diamond cubic silicon (Fd3̄m, cubic), complex of substitutional arsenic and substitutional sulfur, charge 0, spin 1/2, about Cs symmetry, nucleus: As with 3 Si at 2.37 Å, part of the defect, 4.01 Å from the atom with the most spin by HSE06 (remark: the cell is far too small for this state; rough, as it's sensitive to the k-mesh; the isotropic part lacks core polarization; in a test radical the isotropic part was over 25% off the all-electron value) → principal ⁷⁵As hyperfine value (smallest in size) 115 MHz, principal ⁷⁵As hyperfine value (middle in size) 115 MHz, principal ⁷⁵As hyperfine value (largest in size) 117 MHz
zincblende gallium arsenide (F4̄3m, cubic), complex of an oxygen-for-arsenic substitution and a silicon-for-gallium substitution, charge -1, spin 1/2, about Cs symmetry, nucleus: As with 4 Ga at 2.43 to 2.55 Å, 2.55 Å from the atom with the most spin, mean of 2 alike by HSE06 (remark: this charge is never the stable one; the isotropic part lacks core polarization; in a test radical the isotropic part was over 25% off the all-electron value) → principal ⁷⁵As hyperfine value (smallest in size) 70.7 MHz, principal ⁷⁵As hyperfine value (middle in size) 72.7 MHz, principal ⁷⁵As hyperfine value (largest in size) 94.0 MHz